Li4NH in I41/a, electrons / r2SCAN + SOC / thermopower at 600 K for a doping level of 1e+18 cm⁻³: -512 μV/K / thermopower at 600 K for a doping level of 1e+19 cm⁻³: -317 μV/K / thermopower at 600 K for a doping level of 1e+20 cm⁻³: -155 μV/K / thermopower at 600 K for a doping level of 1e+21 cm⁻³: -122 μV/K
spinel ZnSc2Se4 / r²SCAN / mean polar LO phonon energy: 33 meV
Mn1 O6 Sr2 Ta1 in P2_1/c / r2SCAN+U / rms displacement of Sr along the a axis at 298 K: 0.084 Å / u_rms(Sr) along b at 298 K: 0.086 Å / rms vibrational amplitude of strontium in the c direction at 298 K: 0.086 Å / rms displacement of Mn along the a axis at 298 K: 0.053 Å / u_rms(Mn) along b at 298 K: 0.052 Å / rms vibrational amplitude of manganese in the c direction at 298 K: 0.066 Å
wurtzite BAs in P63mc, at 600 K / r²SCAN / third- to second-order force ratio F_3/F_2 in percent at classical thermal displacements: 15 / four-phonon percentage of the total scattering rate of heat-carrying phonons: 44 / percentage contribution of tunneling to thermal conductivity: 0.00